First-principles data

* Ga DB (As_2O back-bonded) near Al2O3/GaAs(001) with Ga termination, 0.8 Å into the GaAs from interface 1, the upper cation-terminated (001) face of GaAs against Al2O3, total charge 0, reaction: Ga-H + H′2 → Ga-H′ + HH′: HSE06 hybrid DFT (remark: one path at one site in one model; the start was held apart, and is no minimum; not checked against measurements) energy of reaction (final minus initial state) -0.95 eV
* Ga DB backed by three N atoms near the interface of SiO2 with the polar faces of Al0.25Ga0.75N, 0.6 Å into the Al0.25Ga0.75N from interface 1, the metal face, (0001), of Al0.25Ga0.75N against SiO2, total charge 0, reaction: Ga• + H2O → Ga-OH + H: HISS (remark: one path at one site in one model; the released atom ends up bonded, not free; an end point may not be fully relaxed; may include a change elsewhere in the stack; the end is hardly a minimum; the reactants have a lower arrangement; the products have a lower arrangement; not checked against measurements) energy of reaction (final minus initial state) 1.97 eV
* Ge dangling bond with two Ge and one O back bonds near the Ge(001)/Al2O3 interface, 0.3 Å into the Ge from interface 2, the lower (001) face of Ge against Al2O3, total charge 0, reaction: Ge• + HF → Ge-F + H: RPBE (remark: one path at one site in one model; the released atom ends up bonded, not free; the start was held apart, and is no minimum; not checked against measurements) energy of reaction (final minus initial state) -0.22 eV
* regular Si-N bond near the interface of nitrided SiO2 on 4H-SiC(11-20), 0.8 Å into the 4H-SiC from interface 1, total charge 0, reaction: among the atoms of Si-N + H2O, a step that breaks Si-O and O-H and forms Si-O, Si-O and N-H: RPBE (remark: one path at one site in one model; not checked against measurements) energy of reaction (final minus initial state) 0.63 eV
* N dangling bond (backed by two Si and one Ga) near the interface of Si3N4 on the polar faces of Al0.25Ga0.75N, 1.1 Å into the amorphous Si3N4 from interface 1, the metal face, (0001), of Al0.25Ga0.75N against Si3N4, total charge 0, reaction: N• + H2 → N-H + H: RPBE (remark: one path at one site in one model; the released atom ends up bonded, not free; not checked against measurements) energy of reaction (final minus initial state) -1.66 eV
* regular silicon-oxygen bond near the interface of amorphous La2O3 on amorphous SiO2, 2.7 Å into the amorphous SiO2 from interface 1, total charge 0, reaction: Si-O + a free H atom → Si• + H-O: HSE06 hybrid DFT (remark: one path at one site in one model; an end point may not be fully relaxed; may include a change elsewhere in the stack; the path dips below its end; not checked against measurements) energy of reaction (final minus initial state) -0.29 eV
* Si DB backed by three N atoms near the interface of Si3N4 with the polar faces of GaN, 5.1 Å into the amorphous Si3N4 from interface 2, the N face, (000-1), of GaN against Si3N4, total charge 0, reaction: Si-H → bare Si + H on a nearby anion: HISS (remark: one path at one site in one model; not checked against measurements) energy of reaction (final minus initial state) 1.59 eV
* host-network oxygen near the interface of a-InGaZnO4 covered by a-SiO2, 1.5 Å into the amorphous SiO2 from interface 2, total charge +1, reaction: among the atoms of O-H, a step that breaks Ga-O, Zn-O, Zn-O and O-H and forms Ga-O and O-H: r2SCAN meta-GGA (remark: one path at one site in one model; an end point may not be fully relaxed; not checked against measurements) energy of reaction (final minus initial state) 0.12 eV